Within one-shot HSE06 on r2SCAN+rVV10 orbitals and geometries, an isolated slab with 6 metal-atom layers built from bulk non-polar Pbcn ZrO2 in the (010) orientation (reference cell for hkl: 5.0 × 5.6 × 5.2 Å, adsorbate loading per face: 2 H2O per 26 Å²) (remark: not checked against measurements) is found to have an energy of the crystal that it was cut from relative to the bulk monoclinic (P21/c) phase of 108.6 meV per cation.
Within r2SCAN on r2SCAN+rVV10 geometries, an O atom (in CH3AlClO3; bonded to O and C; accepting an H bond from O) of the adsorbed product of the step O-AlMeCl* + O3 → O-AlCl(CH2-OOOH)* (earlier: AlMe2Cl monomer binds at O-H and loses Me as CH4) on hydroxyl-terminated α-Al2O3(0001) at a bridging OH coverage of 15.3 nm⁻² (coverage = 0.73/nm2) (remark: the product may have lower forms) is found to have a Bader charge of O (ground state) of -0.55 e, a Bader charge of O (with the core hole, counting its charge) of -0.31 e and an adsorbate's gain of Bader electrons with the core hole (which overstates the charge transfer) of 0.12.
Within HSE06 on r2SCAN+rVV10 geometries, a t-HfO2 (001) slab in vacuum (P42/nmc, 6 cation layers) (reference cell for hkl: 3.6 × 3.6 × 5.2 Å, adsorbate loading per face: 4 H2O per 25 Å²) (remark: this method missed its lab check; it may have no barrier to the lower form; some molecules are loosely bound and turn easily; sensitive to the arrangement of H; only metastable; the k-mesh can miss a band edge) is found to have an ionisation energy (from the bulk band edge, mean of both faces) of 8.29 eV.
one Ca adatom on free-standing monolayer 1H-MoS2 with a 21.8° pentagon-heptagon tilt boundary containing Mo-Mo bonds was studied in HSE06+rVV10 on r2SCAN+rVV10 geometries (remark: the same calculation in r2SCAN+rVV10 missed its lab check), where its binding energy (at its deepest site, against the free atom, positive if bound) equals 5.00 eV and its energy relative to an adatom on the pristine sheet (at its deepest site) equals -3.46 eV.
Within r2SCAN+rVV10, the band of the O-H stretch of hydrogen-bonded OH bonded to Si (the lower in wavenumber of 2 such; one mode per cell) at the reacting site before the step O-Ru(C5H5)(CO)2* + H2O → O-Ru(OH)(CO)2* + CpH (earlier: RuCpEt(CO)2 binds at O-H and loses Et as C2H6) on (101)-oriented alpha-cristobalite SiO2 with 4.9 Q3 Si-OH surface sites per nm² (A_cell = 1.6 nm²) is found to have a mean length of the stretching bonds of 0.980 Å, a Cartesian force constant between the bond's two atoms (along the bond) of 42.2 eV/Å² and a hydrogen-bond length from H to O of 2.02 Å.
The band of the symmetric Mo-O stretch of O bonded to La and Mo (one mode per cell) at the reacting site after the step MoO2Cl2 → MoO2Cl* + Cl* on bare hexagonal La2O3(0001) (1.2 nm² cell) was studied in r2SCAN+rVV10 (remark: the product may have lower forms), where its mean length of the stretching bonds equals 1.762 Å and its Cartesian force constant between the bond's two atoms (along the bond) equals 33.8 eV/Å².
the step H2O* + I* → HI* + OH* on tetragonal MoSi2(110) terminated by Mo/Si was studied in r2SCAN+rVV10//rev-vdW-DF2 (remark: not checked against measurements), where its reaction energy (each species adsorbed separately) equals 0.88 eV.
B at the Σ5 (001) twist grain boundary in bcc W (one solute atom per 1.00 nm²) was studied in r2SCAN (remark: only its sign was checked against measurements), where its Rice-Wang change in the work of separation per solute atom (negative if embrittling) (solute at its most stable site on either fracture surface) equals 0.36 eV and its change in the work of separation per area (solute at its most stable site on either fracture surface) equals 0.06 J/m².